First-principles data

tetragonal Th2AlH4 [I4/mcm] by r2SCAN meta-GGA -> number of electrons in occupied 1s states per H atom 1.0, DOS-weighted average of E − EF over occupied H 1s states -5.06 eV
monoclinic ScSe2 [C2/m] by r2SCAN meta-GGA -> number of electrons in occupied 3d states per Sc atom 1.6, number of electrons in occupied 4p states per Se atom 4.6, occupied Se 4p band centre relative to the VBM -2.81 eV
orthorhombic BaSrPd10 [Pmmm] by r2SCAN meta-GGA -> number of electrons in occupied 5p states per Ba atom 6.0, DOS-weighted average of E − EF over occupied Ba 5p states -12.71 eV, number of electrons in occupied 4d states per Pd atom 9.4, DOS-weighted average of E − EF over occupied Pd 4d states -2.40 eV
monoclinic Li4Fe5Sb3O16 [Cm] by r²SCAN+U -> number of electrons in occupied 3d states per Fe atom 5.9, occupied Fe 3d band centre relative to the VBM -5.58 eV, number of electrons in occupied 5s states per Sb atom 0.7, occupied Sb 5s band centre relative to the VBM -9.76 eV, number of electrons in occupied 5p states per Sb atom 1.1, occupied Sb 5p band centre relative to the VBM -6.54 eV
tetragonal ThMn4Al8 [I4/mmm] by r2SCAN meta-GGA -> number of electrons in occupied 3p states per Al atom 2.2, DOS-weighted average of E − EF over occupied Al 3p states -3.69 eV
monoclinic PbCrF5 [C2/c] by r²SCAN+U -> number of electrons in occupied 2p states per F atom 5.6, occupied F 2p band centre relative to the VBM -3.68 eV
orthorhombic NiV2Te5 [Cmcm] by r²SCAN+rVV10 -> number of electrons in occupied 5p states per Te atom 4.3, DOS-weighted average of E − EF over occupied Te 5p states -2.97 eV
tetragonal CrNiPt14 [P4/mmm] by r2SCAN meta-GGA -> number of electrons in occupied 3d states per Cr atom 4.9, DOS-weighted average of E − EF over occupied Cr 3d states -2.23 eV, number of electrons in occupied 3d states per Ni atom 8.7, DOS-weighted average of E − EF over occupied Ni 3d states -2.09 eV, number of electrons in occupied 5d states per Pt atom 8.9, DOS-weighted average of E − EF over occupied Pt 5d states -3.49 eV
monoclinic MnPd8Ga2 [C2/m] by r2SCAN meta-GGA -> number of electrons in occupied 4p states per Ga atom 2.0, DOS-weighted average of E − EF over occupied Ga 4p states -3.95 eV
tetragonal Li2SrHfF8 [I-4] by r2SCAN meta-GGA -> number of electrons in occupied 5d states per Hf atom 1.4, occupied Hf 5d band centre relative to the VBM -2.73 eV, number of electrons in occupied 2p states per F atom 5.7, occupied F 2p band centre relative to the VBM -1.42 eV
cubic AcH2 [Fm-3m] by r2SCAN meta-GGA -> number of electrons in occupied 6d states per Ac atom 2.0, DOS-weighted average of E − EF over occupied Ac 6d states -2.97 eV, number of electrons in occupied 5f states per Ac atom 0.3, DOS-weighted average of E − EF over occupied Ac 5f states -3.36 eV, number of electrons in occupied 1s states per H atom 1.1, DOS-weighted average of E − EF over occupied H 1s states -4.34 eV
orthorhombic La3Rh7P2 [Cmmm] by r2SCAN meta-GGA -> number of electrons in occupied 5d states per La atom 2.1, DOS-weighted average of E − EF over occupied La 5d states -2.72 eV, number of electrons in occupied 4f states per La atom 0.2, DOS-weighted average of E − EF over occupied La 4f states -1.90 eV, number of electrons in occupied 4d states per Rh atom 8.3, DOS-weighted average of E − EF over occupied Rh 4d states -2.38 eV
tetragonal Sc3As [I-4] by r2SCAN meta-GGA -> number of electrons in occupied 3d states per Sc atom 1.9, DOS-weighted average of E − EF over occupied Sc 3d states -1.27 eV, number of electrons in occupied 4s states per As atom 1.6, DOS-weighted average of E − EF over occupied As 4s states -11.60 eV, number of electrons in occupied 4p states per As atom 4.1, DOS-weighted average of E − EF over occupied As 4p states -3.73 eV
monoclinic BaCr2Nb2O11 [C2] by r²SCAN+U -> number of electrons in occupied 2p states per O atom 4.8, occupied O 2p band centre relative to the VBM -3.96 eV
hexagonal ScZnSn [P63/mmc] by r2SCAN meta-GGA -> number of electrons in occupied 5p states per Sn atom 3.6, DOS-weighted average of E − EF over occupied Sn 5p states -2.94 eV
orthorhombic Ti3V3Ir2 [Pmm2] by r2SCAN meta-GGA -> number of electrons in occupied 3d states per Ti atom 3.0, DOS-weighted average of E − EF over occupied Ti 3d states -1.75 eV, number of electrons in occupied 3d states per V atom 3.9, DOS-weighted average of E − EF over occupied V 3d states -1.58 eV, number of electrons in occupied 5d states per Ir atom 7.9, DOS-weighted average of E − EF over occupied Ir 5d states -3.53 eV
tetragonal Mn4Pt15Ga [P4/mmm] by r2SCAN meta-GGA -> number of electrons in occupied 4p states per Ga atom 2.2, DOS-weighted average of E − EF over occupied Ga 4p states -5.00 eV
monoclinic Na2ZrSb2Se6 [C2/m] by r²SCAN+rVV10 -> number of electrons in occupied 4d states per Zr atom 2.6, number of electrons in occupied 5s states per Sb atom 1.9, occupied Sb 5s band centre relative to the VBM -8.43 eV, number of electrons in occupied 5p states per Sb atom 2.4, number of electrons in occupied 4p states per Se atom 4.7, occupied Se 4p band centre relative to the VBM -2.78 eV
rhombohedral AgZr2(PO4)3 [R-3c] by r2SCAN meta-GGA -> number of electrons in occupied 4d states per Ag atom 10, occupied Ag 4d band centre relative to the VBM -0.88 eV, number of electrons in occupied 4d states per Zr atom 1.7, occupied Zr 4d band centre relative to the VBM -4.55 eV, number of electrons in occupied 3p states per P atom 1.0, occupied P 3p band centre relative to the VBM -5.64 eV
cubic YZn2 [Fd-3m] by r2SCAN meta-GGA -> number of electrons in occupied 4d states per Y atom 2.7, DOS-weighted average of E − EF over occupied Y 4d states -1.91 eV, number of electrons in occupied 3d states per Zn atom 10, DOS-weighted average of E − EF over occupied Zn 3d states -7.36 eV
AgMg2GeSe4 [I-42m] by r²SCAN+rVV10 -> number of electrons in occupied 4d states per Ag atom 9.8, DOS-weighted average of E − EF over occupied Ag 4d states -4.22 eV, number of electrons in occupied 4s states per Ge atom 1.7, DOS-weighted average of E − EF over occupied Ge 4s states -8.58 eV, number of electrons in occupied 4p states per Ge atom 2.0, number of electrons in occupied 4p states per Se atom 5.0
monoclinic K3Sc2USe6 [C2/m] by r²SCAN+rVV10 -> number of electrons in occupied 4p states per Se atom 4.9, occupied Se 4p band centre relative to the VBM -3.37 eV
LaMgPd [Pnma] by r2SCAN meta-GGA -> number of electrons in occupied 5d states per La atom 2.4, DOS-weighted average of E − EF over occupied La 5d states -1.94 eV, number of electrons in occupied 4f states per La atom 0.2, DOS-weighted average of E − EF over occupied La 4f states -1.74 eV, number of electrons in occupied 4d states per Pd atom 9.4, DOS-weighted average of E − EF over occupied Pd 4d states -3.34 eV
monoclinic Sb3Te2S2 [C2/m] by r²SCAN+rVV10 -> number of electrons in occupied 5s states per Sb atom 1.9, DOS-weighted average of E − EF over occupied Sb 5s states -9.23 eV, number of electrons in occupied 5p states per Sb atom 2.6, number of electrons in occupied 5s states per Te atom 1.9, DOS-weighted average of E − EF over occupied Te 5s states -11.77 eV, number of electrons in occupied 5p states per Te atom 4.2
rhombohedral ZnCoFe4O8 [R3m] by r²SCAN+U -> number of electrons in occupied 3d states per Zn atom 9.9, occupied Zn 3d band centre relative to the VBM -5.11 eV, number of electrons in occupied 3d states per Co atom 7.2, occupied Co 3d band centre relative to the VBM -2.83 eV, number of electrons in occupied 3d states per Fe atom 5.7, occupied Fe 3d band centre relative to the VBM -6.48 eV
rhombohedral RbK2UCl6 [R3] by r²SCAN+U -> number of electrons in occupied 4p states per Rb atom 6.0, occupied Rb 4p band centre relative to the VBM -11.47 eV, number of electrons in occupied 3p states per K atom 6.0, occupied K 3p band centre relative to the VBM -14.24 eV, number of electrons in occupied 6d states per U atom 1.6, number of electrons in occupied 5f states per U atom 3.2
monoclinic Au4GaSn [C2/m] by r2SCAN meta-GGA -> number of electrons in occupied 5d states per Au atom 9.7, DOS-weighted average of E − EF over occupied Au 5d states -4.68 eV, number of electrons in occupied 4s states per Ga atom 1.4, DOS-weighted average of E − EF over occupied Ga 4s states -6.29 eV, number of electrons in occupied 4p states per Ga atom 2.3, DOS-weighted average of E − EF over occupied Ga 4p states -3.99 eV
tetragonal SrPd9As2 [I41/amd] by r2SCAN meta-GGA -> number of electrons in occupied 4d states per Pd atom 9.3, DOS-weighted average of E − EF over occupied Pd 4d states -2.81 eV, number of electrons in occupied 4s states per As atom 1.7, DOS-weighted average of E − EF over occupied As 4s states -11.88 eV, number of electrons in occupied 4p states per As atom 3.4, DOS-weighted average of E − EF over occupied As 4p states -5.09 eV
orthorhombic Ce3CmV4O16 [C222] by r²SCAN+U -> number of electrons in occupied 5d states per Ce atom 1.1, occupied Ce 5d band centre relative to the VBM -5.42 eV, number of electrons in occupied 4f states per Ce atom 1.2, occupied Ce 4f band centre relative to the VBM -0.44 eV, Cm 6d PDOS per atom integrated over occupied states 1.1, centre of the filled Cm 6d band with respect to the valence band maximum -5.44 eV
orthorhombic NpCo2B6 [Immm] by r2SCAN meta-GGA -> number of electrons in occupied 2p states per B atom 2.5, DOS-weighted average of E − EF over occupied B 2p states -5.48 eV
orthorhombic NaPa2Cl11 [Ibam] by r²SCAN+rVV10 -> number of electrons in occupied 6d states per Pa atom 2.5, number of electrons in occupied 5f states per Pa atom 1.6, occupied Pa 5f band centre relative to the VBM -1.13 eV, number of electrons in occupied 3p states per Cl atom 5.2, occupied Cl 3p band centre relative to the VBM -1.36 eV
rhombohedral K4PaNp3S8 [R-3m] by r²SCAN+rVV10 -> number of electrons in occupied 5f states per Np atom 4.2, DOS-weighted average of E − EF over occupied Np 5f states -1.27 eV, number of electrons in occupied 3p states per S atom 4.7, DOS-weighted average of E − EF over occupied S 3p states -4.04 eV